DFT results

compound & system & method & remark & result \\
\hline
pair of neutral Mn and Se atoms in vacuum & lowest state found, E(AB) − E(A) − E(B) & scalar-relativistic PBE0 & not checked against measurements & interaction energy (2 Å apart) -2.423 eV \\
As_Ru defect 0.2 Å beneath the CsCl-type RuSi(110) surface with mixed Ru/Si termination & relaxed As position: off-site & rev-vdW-DF2 & metastable, as the impurity lies lower away from the site & height of As above the clean surface's top atoms 1.55 Å; displacement of As from the lattice site 2.18 Å; distance from As to the nearest Si 2.37 Å; distance from As to the nearest Ru 2.42 Å; Bader charge of As -0.21 e; largest displacement of a host atom 0.19 Å \\
clean (110) InP & reaction AsH2C(CH3)3(g) → AsHC(CH3)3* + H* (dissociative adsorption; AsHC(CH3)3 goes to the In atom and H to the P atom) at two bonded surface atoms (bare In and bare P), 1.47 nm² surface cell & r²SCAN+rVV10 & charges from the smooth valence density & total Bader charge of the atoms that came from the gas (at the transition state) -0.05 e; total Bader charge of the atoms that came from the gas (with the products adsorbed) -0.63 e \\
cyclo-CH$_2$CH$_2$CH$_2$CH$_2$CH$_2$CH/TiN(100) (N/Ti termination) & - & rev-vdW-DF2 & this method missed its lab check & formation energy (against CH4(g) and H2(g)) 4.17 eV \\